DFT results

Crystal; System; Method; Remark; Result
N on O's site near the interface of amorphous HfO2 on amorphous InGaZn4O7; 1.7 Å into the amorphous HfO2 from interface 2, at a site bonded to 3 Hf; HSE06; "one site in one model; includes a wider rearrangement of the stack; not converged with the cell's size; this method missed its lab check"; "(+5/-1) charge transition level above the VBM of amorphous InGaZn4O7 2.28 eV; (+5/-1) charge transition level below the CBM of amorphous InGaZn4O7 0.20 eV; (+5/-1) charge transition level above the VBM of amorphous HfO2 2.25 eV; (+5/-1) charge transition level below the CBM of amorphous HfO2 3.31 eV"
interstitial Ga near the interface of amorphous Al2O3 on amorphous InGaZn4O7; 0.2 Å into the amorphous Al2O3 from interface 1, bonded to 4 O at charge +3, bonded to 3 O + 2 Zn at charge +1; HSE06; "one site in one model; one charge is only metastable; includes a wider rearrangement of the stack; the defect moves or rebonds away from this site; not converged with the cell's size; its depth differs with its charge; this method missed its lab check"; "(+3/+2) charge transition level above the VBM of amorphous InGaZn4O7 3.09 eV; (+3/+2) charge transition level below the CBM of amorphous InGaZn4O7 -0.62 eV; (+3/+2) charge transition level above the VBM of amorphous Al2O3 2.95 eV; (+3/+2) charge transition level below the CBM of amorphous Al2O3 2.49 eV; (+3/+1) charge transition level above the VBM of amorphous InGaZn4O7 2.49 eV; (+3/+1) charge transition level below the CBM of amorphous InGaZn4O7 -0.01 eV"